First-principles data

We ran r2SCAN+rVV10 on tetragonal BiOBr(001) with an orthorhombic PtGeSe(010) overlayer and found that its separation work is 0.25 J m-2, its shortest film–substrate distance is 3.43 Å and its interface dipole potential is 0.12 eV.

When tetragonal Ba2CaWO6(112) with a cubic FeCo(110) overlayer is calculated with r2SCAN+rVV10, the shortest film–substrate distance is 1.87 Å and the interface dipole potential is 1.66 eV.

When P63/mmc BN(0001) on Fm-3m Cu(111) is calculated with r2SCAN+rVV10 (remark: this method missed its lab check), the bulk static εr of the film material along the surface normal is 3.34 and the surface-normal component of the film material's bulk electronic dielectric tensor is 2.77.

We ran r2SCAN+rVV10 on the Cd(0001)/La2SiO5(100) interface (remark: this method failed a lab check: a work of adhesion's change between two substrates) and found that its ideal work of separation (W_sep) is 0.74 J m-2, its Wad (capped at 2γ_metal) is 0.74 J m-2 and its Young's contact angle is 53 deg.

When the InxGa1−xSb (x = 0.25)–In0.1875Ga0.8125As0.4375Sb0.5625 heterointerface, (001) orientation, at the in-plane lattice constant of InAs is calculated with HSE06 + SOC, the conduction band offset (In0.1875Ga0.8125As0.4375Sb0.5625 relative to In0.25Ga0.75Sb) is -0.343 eV, the valence band offset (In0.25Ga0.75Sb relative to In0.1875Ga0.8125As0.4375Sb0.5625) is 0.223 eV, the computed bandgap of In0.25Ga0.75Sb is 0.411 eV and the computed bandgap of In0.1875Ga0.8125As0.4375Sb0.5625 is 0.291 eV.

We ran dielectric-dependent PBE0 on amorphous Mg0.6Si0.4O1.2N0.13 on 4H-SiC (remark: a learned potential made the glass) and found that its computed electronic band gap of the insulating layer is 6.473 eV.

When the monoclinic SrNb2O6(101)/rhombohedral NaLuS2(0001) heterointerface is calculated with r2SCAN+rVV10 with HSE06 band edges, the valence band offset (SrNb2O6 relative to NaLuS2) is -3.20 eV and the conduction band offset (SrNb2O6 relative to NaLuS2) is -1.94 eV.

We ran r2SCAN+rVV10 on bilayer TaTe4I and found that its interlayer normal stiffness is 40.2 GPa/nm, its shear-mode force constant per unit area is 10.4 GPa/nm and its interlayer distance between facing atomic planes is 2.348 Å.

When the InxGa1−xSb (x = 0.3125)–AlSb heterointerface, (001) orientation, at the in-plane lattice constant of GaSb is calculated with HSE06 + SOC, the conduction band offset (AlSb relative to In0.3125Ga0.6875Sb) is 0.557 eV, the valence band offset (In0.3125Ga0.6875Sb relative to AlSb) is 0.548 eV, the computed bandgap of In0.3125Ga0.6875Sb is 0.351 eV and the computed bandgap of AlSb is 1.456 eV.

We ran r2SCAN+rVV10 with HSE06 band edges on P42/mnm TaO2(110) on Pnma SrY2O4(100) (remark: this method failed a lab check: a barrier's change between two metals on one substrate) and found that its n-SBH is 2.23 eV and its p-SBH is 3.07 eV.

When Y0.9Al0.1O1.5 on a Si substrate is calculated with r2SCAN with hybrid band edges (remark: a learned potential made the glass; this method failed its lab check), the conduction band offset (Y0.9Al0.1O1.5 relative to Si) is 1.835 eV and the valence band offset (Si relative to Y0.9Al0.1O1.5) is 2.892 eV.

We ran HSE06 + SOC on the Si1−xGex (x = 0.28125)–Ge1−xSnx (x = 0.09375) heterointerface, (001) orientation, at the in-plane lattice constant of Ge and found that its conduction band offset (Ge0.90625Sn0.09375 relative to Si0.71875Ge0.28125) is 0.491 eV, its valence band offset (Si0.71875Ge0.28125 relative to Ge0.90625Sn0.09375) is -0.588 eV, its computed bandgap of Si0.71875Ge0.28125 is 0.556 eV and its computed bandgap of Ge0.90625Sn0.09375 is 0.459 eV.